Calculated properties

Crystal; Space group; Functional; Result
Pt₅Au; P4/mmm, tetragonal; vdW-DF-C09; density of states within about 0.2 eV of the Fermi energy 1.454 states/eV per atom
Sc₂AlN₃; Cmc2₁, orthorhombic; DFT-PBEsol; calculated minimum direct energy gap 0.709 eV